Calculated properties

SrMgPdSi2 (space group I-4m2), (100) surface, 4.2 Å film by DFT (LDA) (remark: doubtful) -> DOS within ~0.2 eV of E_F 0.522 states/eV per atom
Ti2Cr2C3N (space group R-3m, No. 166) by SevenNet-l3i5 (machine-learned potential) -> frequency of the lowest Γ-point optical mode (negative values denote imaginary frequencies) 92.74 cm-1
Ti5Mo3 (space group P4/mmm), (110) surface, 4.5 Å film by DFT-r2SCAN -> mean nearest-neighbour (NN) spacing 2.520 angstrom, geometric slab thickness excluding atomic radii 2.187 angstrom, shortest interatomic distance d_min 2.501 angstrom
Sc2RhGa3 (space group P63/mmc, No. 194), Cd-for-Ga substitution, 1 in 18 by MACE-MPA-0 (machine-learned potential) -> ΔE_sub 1.2 eV
Zn5In2Te8 (space group I-4m2, No. 119) by DFT-HSE06 -> atomic volume 32 Å³ per atom
Zr2TiPd2Ni2As4 (space group Pm, No. 6) by DFT-PBEsol -> atomic volume 16 Å³ per atom
AlSn4 (space group Ccce, No. 68), (001) face, 9.9 Å film by EV93 -> E_vac − E_F 3.7 eV
NiZnAs (space group F-43m, No. 216), Co-for-Ni substitution, 1 in 8 by DFT-r2SCAN -> cell parameter a 5.607 angstrom, average distance from the impurity site to the 8 nearest atoms 2.418 angstrom, change in average atomic volume -0.330 %